First-principles data

Al vacancy near the SiO₂/polar-Al₀.₂₅Ga₀.₇₅N interfaces, Al₀.₂₅Ga₀.₇₅N side of interface 2, the N-face (0001̄) of Al₀.₂₅Ga₀.₇₅N facing SiO₂, 1.4 Å in, 4 N neighbours by HSE06 (remark: one site in one model; one charge is only metastable; the defect moves or rebonds away from this site; includes a wider rearrangement of the stack; this method missed its lab check) => E_T,vert(+4→+3) − E_V(Al₀.₂₅Ga₀.₇₅N) 0.55 eV, E_relax after vertical transition (+4 → +3) 0.84 eV, total mass-weighted displacement, +4/+3 1.9 amu^½ Å
missing Al atom near the interface of an Al₂O₃ film on Al₀.₂₅Ga₀.₇₅N(0001), interface 1: Ga-polar Al₀.₂₅Ga₀.₇₅N(0001) against Al₂O₃, site 3.4 Å into Al₀.₂₅Ga₀.₇₅N with 4 N neighbours by HSE06 (remark: one site in one model; this method missed its lab check) => E_T,vert(0→-1) − E_V(Al₀.₂₅Ga₀.₇₅N) 2.09 eV, E_relax after vertical transition (0 → -1) 0.70 eV, E_T,vert(-1→0) − E_V(Al₀.₂₅Ga₀.₇₅N) 0.77 eV, E_relax after vertical transition (-1 → 0) 0.62 eV, total mass-weighted displacement, 0/-1 2.3 amu^½ Å